Calculated properties

manganese aluminum (Pm-3m), substitutional Ir on the Mn site, 1 in 16
functional: GGA-PBEsol
cell parameter a: 2.920 Å
average distance from the impurity site to the 8 nearest atoms: 2.531 Å
atomic volume change ΔΩ/Ω_0: 0.659 %

RhCoPt2 (R-3m), (11-20) surface, 8.1 Å film
functional: GGA-PBEsol
WF: 5.05 eV

Al3TiHf2 (P6_3/mmc)
functional: MACE-MPA-0 (machine-learned potential)
Hill shear modulus: 73.79 GPa
E_VRH: 186.6 GPa
elastic stiffness coefficient c11: 227.1 GPa
elastic stiffness coefficient c12: 78.76 GPa
elastic stiffness coefficient c13: 87.53 GPa
elastic stiffness coefficient c33: 226.3 GPa

AlCu2Ni3 (P-3), neutral interstitial H, 36-atom cell
functional: WC
electronic density of states near the Fermi level (within about 0.4 eV): 0.812 states/eV per atom

IrBaSbO6 (P312), neutral O vacancy, 27-atom cell
functional: r2SCAN meta-GGA
average outward relaxation of the first-neighbor shell around the defect: 0.015 Å
largest host-atom relaxation distance: 0.343 Å

Sn2Ni8Sb(001) surface (Immm), 16.4 Å film
functional: rev-vdW-DF2
WF: 4.75 eV

Rh3W (Pmmn)
functional: GGA-PBEsol
E_f: -0.29 eV/atom

chromium monoboride, (100) thin film, about 9 Å thick, with W for the outermost Cr
functional: r2SCAN meta-GGA
WF: 4.94 eV

W11NbTa4 (P-4m2), neutral W vacancy (site 1 of 7), 32-atom cell, from the pure elements
functional: r²SCAN+SOC
remark: doubtful: it includes the strain energy of another functional's geometry
formation energy: 4.42 eV

Ba2Pd4ZnAs3 (P-4m2), neutral As-on-Pd antisite (site 1 of 3), 30-atom cell, from the pure elements
functional: GGA-PBEsol
formation energy: 1.13 eV

pyroxene-type GaBiO3(001) surface, 9.9 Å film
functional: HSE06 hybrid DFT
calculated band gap: 2.89 eV

InPt2ScSr (I-4m2), substitutional Hg on the In site, 1 in 5
functional: BLYP
electronic density of states near the Fermi level (within about 0.4 eV): 0.678 states/eV per atom

AuNiPd2(110) surface (P4/mmm), 3.9 Å film
functional: GGA-PBEsol
electronic density of states near the Fermi level (within about 0.2 eV): 1.335 states/eV per atom
spin polarization ratio near the Fermi energy: -65.27 %
maximum site-projected spin moment: 1.002 μ_B

GaFe2Sr3O9 (P-3m1), substitutional Zn on the Fe site, 1 in 6
functional: r²SCAN+rVV10
electronic density of states near the Fermi level (within about 0.4 eV): 0.151 states/eV per atom
spin polarization ratio near the Fermi energy: -7.68 %
total spin moment m_s of the cell: 15.12 μ_B
maximum site-projected spin moment: 2.546 μ_B

Ni4ScLa (F-43m), substitutional Zr on the Sc site, 1 in 4
functional: r2SCAN meta-GGA
cell parameter a: 7.097 Å
average distance from the impurity site to the 16 nearest atoms: 2.967 Å
atomic volume change ΔΩ/Ω_0: 0.283 %

Ge3Si3N8 (P-6), Bi substituting for Si, 1 in 6
functional: GGA-PBEsol
remark: doubtful: the k-mesh, or the interpolation on it, may be too coarse
total spin moment m_s of the cell: 0.499 μ_B
maximum site-projected spin moment: 0.090 μ_B

Zr6CN (P-31c), neutral N vacancy, 32-atom cell
functional: r²SCAN-L
electronic density of states near the Fermi level (within about 0.4 eV): 0.921 states/eV per atom

Mo2Ru3Co2 (P3m1), W substituting for Mo (site 2 of 4), 25% W
functional: BLYP
remark: doubtful
electronic density of states near the Fermi level (within about 0.4 eV): 1.069 states/eV per atom
spin polarization ratio near the Fermi energy: -5.73 %
total spin moment m_s of the cell: 2.892 μ_B
maximum site-projected spin moment: 1.463 μ_B

Al6NiRh3(11-20) surface (P3m1), 6.2 Å film
functional: WC
WF: 4.52 eV

In4AgCuAs2Te4 (C222)
functional: vdW-DF3-opt2
volume per atom: 31.1 A^3/atom

Ag2CaLi2P2(10-11) surface (R-3m), 7.3 Å film
functional: HSE12
calculated band gap: 1.17 eV

Fe2CoSe4(010) surface (C2/m), 8.7 Å film
functional: PBEsol+DMFT
calculated band gap: 0.00 eV

Ba2Si3O8 (P21/c)
functional: HSE06 hybrid DFT
shortest nearest-neighbor distance: 1.579 Å

Ni3Mn2Ge (R-3m), substitutional Al on the Ge site, 1 in 4
functional: HISS
electronic density of states near the Fermi level (within about 0.4 eV): 0.296 states/eV per atom
spin polarization ratio near the Fermi energy: -20.49 %
total spin moment m_s of the cell: 40.27 μ_B
maximum site-projected spin moment: 4.450 μ_B